DFT results

Calculations on Mn3OF5 (C2/m) (at 600 K) with r2SCAN+U yield a phonon thermal conductivity of 2.6 W/m·K, a lattice thermal conductivity κ_l in the absence of isotopic disorder of 2.6 W/m·K, a lattice thermal conductivity at a crystallite size of 100 nm of 2.4 W/m·K, a lattice heat diffusivity of 0.83 mm²/s, a C_V per unit volume of 3.18 MJ/(m³ K) and an anharmonic phonon linewidth as a percentage of phonon frequency (weighted by heat capacity) of 7.1.
Calculations on orthorhombic Ti₃Sn₇O₂₀ (Cmmm, #65) (300 K) with r2SCAN meta-GGA yield a κ_ph ∥ a of 16 W/m·K, a phonon thermal conductivity along b of 15 W/m·K and a κ_lat (c axis) of 19 W/m·K.
With r2SCAN meta-GGA, we obtain for Ca5Ga6O14 (Cmc21) (at 600 K) a κ_ph ∥ a of 1.6 W/m·K, a phonon thermal conductivity along b of 1.5 W/m·K and a κ_lat (c axis) of 1.6 W/m·K.
With r2SCAN+U, we obtain for orthorhombic Mg₃VO₄ (Cmmm, #65) (300 K) a phonon thermal conductivity of 32 W/m·K, a lattice thermal conductivity κ_l in the absence of isotopic disorder of 33 W/m·K, a lattice thermal conductivity at a crystallite size of 100 nm of 18 W/m·K, a lattice heat diffusivity of 9.6 mm²/s, a C_V per unit volume of 3.27 MJ/(m³ K) and an anharmonic phonon linewidth as a percentage of phonon frequency (weighted by heat capacity) of 0.67.
Calculations on orthorhombic Cs₄Au₂BiSb (Amm2, #38) (300 K) with r2SCAN+rVV10 yield a phonon thermal conductivity of 0.39 W/m·K, a lattice thermal conductivity κ_l in the absence of isotopic disorder of 0.39 W/m·K, a lattice thermal conductivity at a crystallite size of 100 nm of 0.34 W/m·K, a lattice heat diffusivity of 0.39 mm²/s, a C_V per unit volume of 0.99 MJ/(m³ K) and an anharmonic phonon linewidth as a percentage of phonon frequency (weighted by heat capacity) of 6.1.
With r2SCAN+rVV10, we obtain for Cu4ZrTe4 (I-42m) (at 600 K) a κ_ph ∥ a of 1.8 W/m·K, a phonon thermal conductivity along b of 1.8 W/m·K and a κ_lat (c axis) of 1.4 W/m·K.
With r2SCAN+rVV10, we obtain for rhombohedral Ca₂P₂Se₆ (R3̄, #148) (300 K) a κ_ph ∥ a of 3.1 W/m·K, a phonon thermal conductivity along b of 3.1 W/m·K and a κ_lat (c axis) of 0.75 W/m·K.
Calculations on monoclinic Ca₂GaGeN (P2₁/m, #11) (300 K) with r2SCAN meta-GGA yield a κ_ph ∥ a of 4.0 W/m·K, a phonon thermal conductivity along b of 4.5 W/m·K and a κ_lat (c axis) of 2.2 W/m·K.